Simulation summary

We ran PBEsol on HSE06 geometries on the vacancy–niobium complex (V_O–Nb_Hf) in m-HfO2 (charge 0, spin 1/2, on the O site with 4 Hf at a mean 2.20 Å, about C1 symmetry, nucleus: Hf with 6 O at 2.06 to 2.19 Å, 3.35 Å from the atom with the most spin) and found that its local spin population from Voronoi analysis is 0.015 electrons. When platinum at the gallium position in 3C-GaP (charge -2, spin 1/2, about Cs symmetry, nucleus: P with 4 Ga at 2.35 to 2.38 Å, 5.87 Å from the atom with the most spin, mean of 4 alike) is calculated with HSE06, the local spin population from Voronoi analysis is 0.021 electrons, the local s-channel spin population (PAW-sphere projection) is 0.003 electrons and the p-orbital spin population in the atom's PAW sphere is 0.011 electrons. When the sodium–gold complex (Na_i–Au_Si) in diamond cubic Si (space group Fd-3m) (charge +1, spin 1/2, about Cs symmetry, nucleus: Au with 4 Si at 2.42 to 2.49 Å and 1 Na at 2.68 Å, part of the defect, 2.42 Å from the atom with the most spin) is calculated with r²SCAN on HSE06 geometries (remark: the ground state is unsure), the local spin population from Voronoi analysis is 0.147 electrons. We ran PBEsol on HSE06 geometries on the sulfur–carbon complex (S_C–C_Si) in 4H-SiC (4H polytype, charge +1, spin 1/2, on the hexagonal site of C and the quasi-cubic site of Si, about Cs symmetry, nucleus: Si with 4 C at 1.87 to 1.89 Å, 2.61 Å from the atom with the most spin, mean of 2 alike) and found that its local spin population from Voronoi analysis is 0.036 electrons.